First-principles data

a-In–Ga–Zn–O with cation ratio In:Ga:Zn = 4:1:1, In atom (neighbours O at 2.17, 2.21, 2.24, 2.25 and 2.26 Å; H at 1.85 Å; nearest metal Ga at 3.20 Å; 1.85 Å from the defect) at an O vacancy with one H 3.7 Å away (charge -1; as H on metal; the missing O was bonded to 4 In; the metals nearest to the vacant site are Ga at 1.7 Å, In at 1.7 Å, In at 1.8 Å, In at 3.2 Å and Zn at 3.6 Å) by LAK ΔSCF on r2SCAN geometries (remark: not checked against measurements; a learned potential made the glass; it may ionize in a larger cell; metals trap two of the electrons, and in HSE06 such forms are almost never as stable as charge +1; without the cell's charged background, about 0.2 eV higher per unit of positive charge) → In 3d core-level binding energy shift relative to the In average in the defect-free film -0.06 eV
amorphous indium gallium oxide with an atomic In:Ga ratio of 3:1, In atom (with a share of the trapped electrons; neighbours O at 2.14, 2.31, 2.31 and 2.45 Å; nearest metal In at 2.91 Å; 4.28 Å from the defect) at interstitial H (charge -1; as a hydroxyl; nearest metals Ga at 2.7 Å, Ga at 2.7 Å, In at 2.8 Å, In at 2.8 Å and Ga at 3.2 Å) by LAK ΔSCF on r2SCAN geometries (remark: not checked against measurements; a learned potential made the glass; metals trap two of the electrons, and in HSE06 such forms are almost never as stable as charge +1; includes a lasting rearrangement of the glass; without the cell's charged background, about 0.2 eV higher per unit of positive charge) → In 3d core-level binding energy shift relative to the In average in the defect-free film -0.15 eV
CuAu-I ordered In0.5Ga0.5As, point defect Te_As, In and Ga in alternate (001) planes (the real alloy is mostly random), charge +1, atom: In with 3 As at 2.60 to 2.61 Å and 1 Te at 2.85 Å, 2.9 Å from the defect by HSE06 ΔSCF on r2SCAN geometries (remark: such values missed their lab check, which had only other elements; one k-point can split like atoms by about 0.3 eV) → In 3d BE shift vs. pristine crystal 0.44 eV
amorphous In-Ga-Zn oxide (In:Ga:Zn = 5:1:6), In atom (neighbours O at 2.18, 2.23, 2.24, 2.25 and 2.30 Å; H at 1.77 Å; nearest metal Zn at 2.96 Å; 1.77 Å from the defect) at interstitial H (charge -1; as H on metal; nearest metals In at 1.8 Å, In at 1.9 Å, In at 2.8 Å, Ga at 3.1 Å and In at 3.5 Å) by LAK ΔSCF on r2SCAN geometries (remark: not checked against measurements; a learned potential made the glass; usually not the lowest form at this charge; includes a lasting rearrangement of the glass; without the cell's charged background, about 0.2 eV higher per unit of positive charge) → In 3d core-level binding energy shift relative to the In average in the defect-free film -0.28 eV
amorphous indium gallium oxide with an atomic In:Ga ratio of 1:2, In atom (with a share of the trapped electrons; neighbours O at 2.12, 2.21, 2.23, 2.34 and 2.41 Å; nearest metal In at 2.78 Å; 2.61 Å from the defect) at interstitial H (charge -1; as a hydroxyl; nearest metals Ga at 2.4 Å, Ga at 2.6 Å, In at 2.6 Å, Ga at 2.7 Å and In at 3.0 Å) by HSE06 ΔSCF on r2SCAN geometries (remark: not checked against measurements; a learned potential made the glass; metals trap two of the electrons, and in HSE06 such forms are almost never as stable as charge +1; without the cell's charged background, about 0.2 eV higher per unit of positive charge) → In 3d core-level binding energy shift relative to the In average in the defect-free film -0.33 eV
amorphous indium zinc oxide with an atomic In:Zn ratio of 5:1, In atom (with a share of the trapped electrons; neighbours O at 2.13, 2.19 and 2.36 Å; nearest metal Zn at 2.66 Å; 3.1 Å from the defect) at interstitial H (charge -1; as a hydroxyl; nearest metals Zn at 2.3 Å, Zn at 2.6 Å, In at 2.7 Å, In at 2.7 Å and In at 3.0 Å) by LAK ΔSCF on r2SCAN geometries (remark: not checked against measurements; a learned potential made the glass; it may ionize in a larger cell; metals trap two of the electrons, and in HSE06 such forms are almost never as stable as charge +1; includes a lasting rearrangement of the glass; without the cell's charged background, about 0.2 eV higher per unit of positive charge) → In 3d core-level binding energy shift relative to the In average in the defect-free film -0.25 eV
a-In–Ga–Zn–O with cation ratio In:Ga:Zn = 2:1:3, In atom (neighbours O at 2.12, 2.12, 2.15, 2.15, 2.20 and 2.30 Å; nearest metal Zn at 3.02 Å; 2.78 Å from the defect) at interstitial H (charge +1; as a hydroxyl; nearest metals In at 2.5 Å, Zn at 2.6 Å, In at 2.6 Å, Zn at 2.7 Å and Zn at 2.8 Å) by LAK ΔSCF on r2SCAN geometries (remark: not checked against measurements; a learned potential made the glass; without the cell's charged background, about 0.2 eV higher per unit of positive charge) → In 3d core-level binding energy shift relative to the In average in the defect-free film 0.03 eV
a-In–Ga–Zn–O with cation ratio In:Ga:Zn = 10:1:1, In atom (neighbours O at 2.11, 2.14, 2.15, 2.25 and 2.31 Å; H at 1.87 Å; nearest metal In at 2.95 Å; 1.87 Å from the defect) at interstitial H (charge -1; as H on metal; nearest metals In at 1.9 Å, In at 2.2 Å, Ga at 2.9 Å, Zn at 2.9 Å and In at 3.1 Å) by LAK ΔSCF on r2SCAN geometries (remark: not checked against measurements; a learned potential made the glass; usually not the lowest form at this charge; without the cell's charged background, about 0.2 eV higher per unit of positive charge) → In 3d core-level binding energy shift relative to the In average in the defect-free film 0.01 eV